Q: What does r2SCAN+rVV10 give for an Al atom (bonded to O and 2 C, and to N of the surface) of intact adsorbed AlMe2(OiPr) on bare (0001)-oriented β-Si3N4 surface (coverage = 0.67/nm2) (remark: the surface is metastable, as it has a lower form; at best metastable, as a reacted form is lower)?
A: The bond length Al-O is 1.90 Å, the shortest bond length Al-C is 1.92 Å, the longest bond length Al-C is 2.25 Å, the bond length Al-N (to the surface) is 1.80 Å and the height above the adsorbate-free surface's top heavy atom is 1.5 Å.

Q: What does r2SCAN+rVV10 give for an Al atom (in C4H10AlO; bonded to O and C, and to 2 O of the surface) of the adsorbed product of the step O-H* + AlMe2(OiPr) → O-AlMe(OiPr)* + CH4 on hydroxylated (0001) surface of hexagonal La2O3 with 10.0 OH groups per nm² (coverage = 0.83/nm2) (remark: one of several forms of this termination; the surface is metastable, as it has a lower form; the product may have lower forms)?
A: The bond length Al-O is 1.79 Å, the bond length Al-C is 1.97 Å, the shortest bond length Al-O (to the surface) is 1.76 Å, the longest bond length Al-O (to the surface) is 1.80 Å and the height above the adsorbate-free surface's top heavy atom is 0.8 Å.